Computed values

[PET-OMat-S (machine-learned potential)] α-GeTe, biaxially strained by +1.5% in the (0001) plane, cell otherwise fixed: lowest q = 0 optical phonon frequency ν_opt (minus sign if imaginary) = 94.33 cm⁻¹
[MACE-MPA-0 (machine-learned potential)] Sr2SnTiO6 (I4/m): lowest q = 0 optical phonon frequency ν_opt (minus sign if imaginary) = -43.68 cm⁻¹
[rigid-ion Morse (force field)] SnTiSi2O8 (Pmmm): lowest q = 0 optical phonon frequency ν_opt (minus sign if imaginary) = -201.9 cm⁻¹
[GGA-PBEsol] Hf3ZrO8 (P-4m2): lowest q = 0 optical phonon frequency ν_opt (minus sign if imaginary) = 38.80 cm⁻¹, average electronic part of the relative permittivity = 5.249
[revPBE] WSe2, sheet, on the lattice of WS2: lowest q = 0 optical phonon frequency ν_opt (minus sign if imaginary) = 169.9 cm⁻¹
[GGA-PBEsol] CdHgBe2S4 (P3m1), [0001] axis strained uniaxially by +1.5%: lowest q = 0 optical phonon frequency ν_opt (minus sign if imaginary) = 25.89 cm⁻¹
[GGA-PBE] SnSi3Ge4 (P-4m2), [001] axis strained uniaxially by +0.8%: lowest q = 0 optical phonon frequency ν_opt (minus sign if imaginary) = 55.08 cm⁻¹
[PET-OMat-S (machine-learned potential)] Sn6Pb2SSe5Te2 (Pm): lowest q = 0 optical phonon frequency ν_opt (minus sign if imaginary) = 14.90 cm⁻¹
[GGA-PBEsol] t-HfO2, biaxial ε_∥ = -2%, (001) plane: lowest q = 0 optical phonon frequency ν_opt (minus sign if imaginary) = 113.8 cm⁻¹, average electronic part of the relative permittivity = 5.129; vs measured: unstrained HfO2 (phase not stated): electronic permittivity 4 (refractive index squared)
[PBE+D3(BJ)] In2Ga2SSe3 (P3m1), uniaxially strained by -3% along [11-20], zero transverse strain: lowest q = 0 optical phonon frequency ν_opt (minus sign if imaginary) = 18.01 cm⁻¹
[GGA-PBEsol] HfSnN2F2 (P-4m2): lowest q = 0 optical phonon frequency ν_opt (minus sign if imaginary) = 88.12 cm⁻¹, average electronic part of the relative permittivity = 6.172, mean long-wavelength refractive index = 2.484
[PET-OMat-S (machine-learned potential)] InGa3Sb3As (Cm): lowest q = 0 optical phonon frequency ν_opt (minus sign if imaginary) = 35.60 cm⁻¹
[PBE+D3(BJ)] ZrSnS4 (P-3m1): lowest q = 0 optical phonon frequency ν_opt (minus sign if imaginary) = 30.27 cm⁻¹, average electronic part of the relative permittivity = 8.922
[PET-OMat-S (machine-learned potential)] Zr3Nb3SnSb (R3): lowest q = 0 optical phonon frequency ν_opt (minus sign if imaginary) = 68.48 cm⁻¹
[GFN1-xTB (tight binding)] Pb4SSe3 (P4/mmm), uniaxially strained by -4.5% along [001], zero transverse strain: lowest q = 0 optical phonon frequency ν_opt (minus sign if imaginary) = -96.70 cm⁻¹
[GGA-PBEsol] SiSn (Pmma), biaxial ε_∥ = -1.2%, (100) plane: lowest q = 0 optical phonon frequency ν_opt (minus sign if imaginary) = -36.99 cm⁻¹
[PET-OMAD-S (machine-learned potential)] LiC6 (P6/mmm): lowest q = 0 optical phonon frequency ν_opt (minus sign if imaginary) = 230.9 cm⁻¹
[GGA-PBEsol] BaSrZr2O6 (Fm-3m): lowest q = 0 optical phonon frequency ν_opt (minus sign if imaginary) = -148.3 cm⁻¹, average electronic part of the relative permittivity = 4.784, mean long-wavelength refractive index = 2.187, n_e − n_o = 0.000
[r2SCAN meta-GGA] TiTaCN (P4/mmm): lowest q = 0 optical phonon frequency ν_opt (minus sign if imaginary) = 212.4 cm⁻¹
[SevenNet-0 (machine-learned potential)] BaCuGaP2 (I-4m2): lowest q = 0 optical phonon frequency ν_opt (minus sign if imaginary) = 42.44 cm⁻¹
[SevenNet-0 (machine-learned potential)] HfNbCl6 (Fm-3m): lowest q = 0 optical phonon frequency ν_opt (minus sign if imaginary) = -86.27 cm⁻¹
[DFT-LDA] cubic perovskite CsPbI3, at 1 GPa: lowest q = 0 optical phonon frequency ν_opt (minus sign if imaginary) = -30.35 cm⁻¹
[GGA-PBEsol] KSbO3 (R-3): lowest q = 0 optical phonon frequency ν_opt (minus sign if imaginary) = 130.5 cm⁻¹, average electronic part of the relative permittivity = 3.232, mean long-wavelength refractive index = 1.798, n_e − n_o = -0.189
[GGA-PBEsol] half-Heusler MnPtSn (F-43m), at 3 GPa: lowest q = 0 optical phonon frequency ν_opt (minus sign if imaginary) = 178.1 cm⁻¹